First-principles data

Calculations on a top Ga atom (originally bonded to 3 O) carrying 1 Me2amd (the surface has 1 H on its O atoms; Me2amd = N,N'-dimethylacetamidinate) on bare β-Ga2O3(010) (1.37 nm² cell) with r²SCAN+rVV10 (remark: the surface is metastable, as it has a lower form) yield an atoms-in-molecules (AIM) Bader charge of Ga of 1.91 e, a total Bader charge on the ligands of -0.48 e, an outward displacement of the Ga atom of 0.36 angstrom, a shortest Ga–surface bond length of 1.79 angstrom and a number of surface atoms still bonded to the Ga atom of 3. Calculations on a top Ga atom (originally bonded to 5 F) carrying 3 acac (the surface has 3 F fewer) on amorphous-phase GaF₃ (surface area of 1.39 nm² per cell) with r²SCAN+rVV10 (remark: a state may be metastable; crowded by its periodic images; one site of one small amorphous model) yield an atoms-in-molecules (AIM) Bader charge of Ga of 2.13 e, a total Bader charge on the ligands of -1.79 e, an outward displacement of the Ga atom of 0.59 angstrom, a shortest Ga–surface bond length of 1.94 angstrom and a number of surface atoms still bonded to the Ga atom of 2.